{"compound": "TiGeO3", "space_group": "R-3, No. 148", "method": "r²SCAN", "lowest optical vibration at Γ [cm⁻¹]": 107, "highest vibration at Γ, without the longitudinal shift [cm⁻¹]": 698}
{"compound": "BaAu2SiSe4", "space_group": "C2221", "method": "r2SCAN+rVV10", "lowest optical vibration at Γ [cm⁻¹]": 23, "highest vibration at Γ, with the longitudinal shift [cm⁻¹]": 415, "largest principal static permittivity": 14.3}
{"compound": "LiCrP2O7 (lithium chromium pyrophosphate)", "space_group": "C2, No. 5", "method": "r2SCAN+U", "lowest optical vibration at Γ [cm⁻¹]": 50}
{"compound": "Fe6Ti4O15", "space_group": "P-1, No. 2", "method": "r2SCAN+U", "lowest optical vibration at Γ [cm⁻¹]": 108}